DFT results

When an Y–H defect pair (Y_Zr–H_i) in ordered Hf0.5Zr0.5O2 (space group Pc, no. 7) (polar orthorhombic phase, Hf and Zr in alternate (001) planes, charge -1, spin 1/2, about C1 symmetry, nucleus: H with 1 O at 1.01 Å, 2 Hf at 2.40 to 2.41 Å, 1 Zr at 2.50 Å and 1 Y at 2.69 Å, part of the defect, 2.5 Å from the atom with the most spin) is calculated with DD-PBE0 on HSE06 geometries (remark: this charge is never the stable one), the ¹H Fermi contact coupling is 17.9 MHz, the electron–nuclear dipolar coupling A_dip of ¹H (A∥ = A_iso + 2A_dip) is 18.9 MHz and the atomic spin population (Voronoi partitioning) is 0.207 electrons.
When F on O's site next to interstitial H in cubic Y2O3 (space group Ia-3) (charge -1, spin 1/2, about C1 symmetry, nucleus: H with 4 Y at 2.30 to 2.43 Å, 1 F at 2.48 Å and 4 O at 2.55 to 2.63 Å, part of the defect, 4.5 Å from the atom with the most spin) is calculated with DD-PBE0 on HSE06 geometries, the ¹H Fermi contact coupling is 0.20 MHz, the electron–nuclear dipolar coupling A_dip of ¹H (A∥ = A_iso + 2A_dip) is 0.38 MHz and the atomic spin population (Voronoi partitioning) is 0.000 electrons.